v2-sregTM run on ErAl₃C₃ [P6₃/mmc], V(Al)⁰ center (3-fold site), 42-atom supercell finished: density of states within about 0.4 eV of the Fermi level = 0.188 states/eV per atom, spin polarisation near the Fermi level = -11.54 %, net spin moment of the cell = 19.84 μB, largest spin moment on one atom = 2.954 μB
PBEsol+SOC run on Pt₅AlSn [P4/mmm], Ptᵢ⁰ center, 28-site supercell, all Δμ = 0 relative to the elemental phases finished: defect formation energy = 0.14 eV
HSE06 run on Bi₃SbS₆ [Cmc2₁] finished: lattice constant a = 10.97 Å, lattice constant b = 14.19 Å, lattice constant c = 6.983 Å, density = 5.752 g/cm³, mean distance to the nearest neighbour = 2.588 Å, shortest distance between two atoms = 2.456 Å
HSE06 run on BaSrIn(1 1 0) surface [F4̄3m], t_film = 11.5 Å finished: work function = 2.70 eV
PET-MAD-S 1.6 (machine-learned potential) run on Ir₆Zn₅Ge [Cmmm] finished: shear modulus (Hill average) = 84.00 GPa, Young's modulus (Hill average) = 222.1 GPa, Poisson's ratio (Hill average) = 0.322, longitudinal speed of sound in a polycrystal = 4.491 km/s, transverse speed of sound in a polycrystal = 2.301 km/s, elastic Debye temperature = 321.9 K
PET-OMat-S (machine-learned potential) run on Zr2GaN [P63/mmc], Nb substituting for Zr, 1 in 16 finished: substitution energy = 0.90 eV
SevenNet-l3i5+D3(BJ) (machine-learned potential) run on La₆P₃As₂Bi [P1̄], V(As)⁰ center, 36-site supercell, all Δμ = 0 relative to the elemental phases finished: defect formation energy = 3.01 eV
SevenNet-0 (machine-learned potential) run on YGeBi(0 0 1) surface [Cmcm], t_film = 8.3 Å finished: surface energy = 0.47 J/m²
rVV10 run on TeSe₂ [C2], two-dimensional structure, layer number N = 1 finished: cleavage energy = 0.49 J/m²
HISS run on CoPS [Pmn21], neutral Co-on-S antisite, 24-atom cell (remark: doubtful: the run may have ended in a false, metastable or unconverged electronic or spin state) finished: calculated widest gap near the Fermi level = 1.095 eV, calculated gap between filled and empty levels = 1.095 eV, net spin moment of the cell = 1 μB, largest spin moment on one atom = 1.800 μB [experiment: undoped CoPS (pyrite-type derivative, tetragonal): band gap = 0.4 eV (298 K)]
MACE-MPA-0+D3(BJ) (machine-learned potential) run on CsBC4N4 [C2/c], neutral B vacancy, 40-atom cell, from the pure elements finished: defect formation energy = 2.03 eV
r2SCAN+D4 run on Ga₅AlNP₅ [Pm], P(Ga)⁰ center (site 1 of 5), 24-site supercell, all Δμ = 0 relative to the elemental phases (remark: doubtful: it includes the strain energy of another functional's geometry) finished: defect formation energy = 2.79 eV
PBEsol run on Cs₂InCrBr₆ [Fm3̄m] (remark: not the ground state) finished: largest spin moment on one atom = 2.918 μB
PET-MAD-S 1.6 (machine-learned potential) run on Nb₂V₃Al [R3̄m] finished: energy of formation = -0.12 eV per atom
vdW-DF2 run on PbCdZn₂Se₄ [I4̄] finished: mean electron mass = 0.32 electron masses
r2SCAN run on EuFCl(1 0 0) surface [P4/nmm], t_film = 6.0 Å finished: largest spin moment on one atom = 6.872 μB